First-principles data

Zr2Pd3PtSi4 in No. 21 | MACE-MPA-0 (machine-learned potential) (remark: doubtful) | energy of mixing from ZrPt2Si2 and ZrPd2Si2 in the I4/mmm structure -13.16 meV/atom